At the PBEsol level, Ir6 cluster on Ti(0001) (minimum-energy surface-parallel geometry) (remark: the program warned about an electronic state; the slab's magnetism may be an artefact) shows a minimum Ir-Ir interatomic distance in the cluster of 2.61 angstrom, a d_min(Ti_surf) of 2.30 angstrom, a cluster-projected net spin moment, Hirshfeld scheme of 0.0 μB and an adhesion energy of the cluster to the support, without cluster relaxation energy (positive = attractive) of 38.78 eV.
According to r²SCAN+rVV10, the reaction Hf(OtBu)4 → C16H35HfO4* + H* (by C-H scission; Hf(OtBu)4 = tetrakis(tert-butoxo)hafnium) on clean (110) facet of Mo (1.54 nm² supercell) (remark: this method missed its lab check on barriers) has an activation barrier from the adsorbed state of 0.87 eV and a ΔE‡ relative to the separated reactants of -2.36 eV.
According to LAK on r²SCAN geometries, an O atom (bonded to 1 In and 3 Zn; 3.64 Å from the defect) at interstitial H (charge -1; as a hydroxyl; nearest metals Ga at 2.4 Å, Zn at 2.6 Å, In at 2.8 Å, Zn at 3.3 Å and Zn at 3.4 Å) in reduced-density amorphous InGaZnO4 (ρ = 4.75 g cm⁻³) (remark: such values missed their lab check; a learned potential made the glass; metals trap two of the electrons, and in HSE06 such forms are almost never as stable as charge +1; includes a lasting rearrangement of the glass; the sign means little, as η is near 1) has a nuclear quadrupole coupling constant C_Q of ¹⁷O of -2.51 MHz.
At the HSE06 ΔSCF on r²SCAN+rVV10 geometries level, an F atom (bonded to 2 Al of the surface) of reacted XeF2 (split into Xe (with no bond to the surface) and 2 × F (on Al)) on amorphous Al2O3 with 7.2 F per nm² (coverage 0.90 per nm²) (remark: its lab check passed, but had no case like this; one small patch, and a learned potential made the glass; the surface is metastable, as it has a lower form; other products may be lower) shows a F 1s core ionization energy (relative to the vacuum level of the surface with no adsorbate, calibrated using one experimental peak) of 694.90 eV.
At the transition-state theory on HSE06-D3(BJ)//r²SCAN+rVV10 with a ωB97M-V cluster correction level, the etch step H2O2(g) → H2O (near the surface, with no covalent bond to it) + O (on its neighbour Si and the site's own Si), with the surface's Si-Si (the named bond) parted (the first reaction of H2O2 near the Si-Si back bond of (*Si)2SiF2; once the site has reacted with 1 HF) on silicon (100)-(2×1) with a single hydrogen on each dimer atom (1.18 nm² surface cell) (remark: r2SCAN+rVV10 missed its lab check on barriers; another bond may react more easily) shows a log10 of the reaction rate per free site (s⁻¹) from the gas at 1 Torr and 25 °C of -11.4, a log10 of the reaction rate per free site (s⁻¹) from the gas at 1 Torr and 250 °C of -5.7, a log10 of the reaction rate per free site (s⁻¹) from the gas at 1 Torr and 600 °C of -2.4, a log10 of the rate constant (s⁻¹) from the adsorbed state at 25 °C of -5.5, a log10 of the rate constant (s⁻¹) from the adsorbed state at 250 °C of 2.0 and a log10 of the rate constant (s⁻¹) from the adsorbed state at 600 °C of 6.0.
At the optB88-vdW//r²SCAN+rVV10 level, the reaction MoCl5 → MoCl4* + Cl* at a full inhibitor layer of butylphosphonic acid (bound by BuPO3H2 + OH* → PC4H10O3* + H2O; 3.3 per nm²) on a-HfO2 with an OH site density of 6.7 sites/nm² (1.19 nm² supercell) (remark: not checked against measurements; one patch of a glass that a learned potential made) shows a reaction energy to the adsorbed products, relative to the separated reactants of -0.31 eV.
At the ωB97M-V//r²SCAN+rVV10 level, tricarbonyl(1,3-cyclohexadiene)ruthenium adsorbed on diamond(100)-(2×1), with one H on each dimer atom (non-dissociative adsorption, θ = 0.99 nm⁻²) (remark: not checked against measurements) shows an energy of adsorption, negative when adsorption is favorable of -0.64 eV.
At the B2GP-PLYP-D3(BJ)//ωB97X-D3(BJ) level, the gas-phase dissociative ionization e⁻ + SiCl3(NHtBu) → SiCl3 + NHtBu⁺ (rearranged) + 2 e⁻ (remark: not checked against measurements) shows a thermodynamic threshold energy at 0 K of 9.39 eV.
At the LDA level, rutile TiO2 with 2 Sc_Ti and 2 Li_i per 8-f.u. cell (stress-free C2 cell, most stable atomic arrangement found, axes from the ideal rutile unit cell (a ≤ b)) (remark: not checked against measurements) shows an a of 4.658 angstrom, a cell length b of 4.758 angstrom, a c-axis lattice constant of 2.958 angstrom, a cell volume divided by the number of formula units of 32.74 Å^3 and a maximum deviation from 90° of the angles between lattice vectors of 2.5 deg.
At the LDA on r²SCAN+rVV10 geometries level, a free-standing (100) film of 3 cation layers cut from body-centred tetragonal (P42/mnm) GaN (bare slab, Miller indices for a 5.5 × 5.5 × 3.2 Å cell) (remark: not checked against measurements) shows an E_surf (mean of both faces) of 1.30 J/m^2, a ΔE vs. bulk WZ (P63mc) of 596.3 meV per cation, an energy of the crystal that it was cut from relative to the bulk wurtzite (P63mc) phase of 124.9 meV per cation and an absolute vacuum-level difference between the two surfaces of 0.00 eV.
At the r²SCAN level, an O atom (bonded to 4 In; 3.89 Å from the defect) at an O vacancy (charge 0; the missing O was bonded to 3 In and 1 Zn; nearest metals In at 1.7 Å, In at 1.9 Å, Zn at 2.2 Å, In at 2.7 Å and In at 3.5 Å) in amorphous In-Ga-Zn oxide (In:Ga:Zn = 5:1:3) (remark: such values missed their lab check; a learned potential made the glass) shows a nuclear quadrupole coupling constant C_Q of ¹⁷O of 1.06 MHz and an EFG tensor asymmetry of 0.47.
According to r²SCAN+rVV10 with HSE06 band edges, In on the W site in 2H-WS2 (best-case growth conditions for incorporation, μ_In = -1.93 eV and μ_W = -2.74 eV with the elemental standard states as zero) (remark: not checked against measurements) has a defect formation energy at the valence band maximum (q = +1) of 4.44 eV, a defect formation energy at the valence band maximum (q = 0) of 4.19 eV, a defect formation energy at the valence band maximum (q = -1) of 4.64 eV, a defect formation energy at the valence band maximum (q = -2) of 5.77 eV, a defect formation energy at the valence band maximum (q = -3) of 7.49 eV and a defect formation energy with EF halfway between the VBM and CBM of 3.85 eV.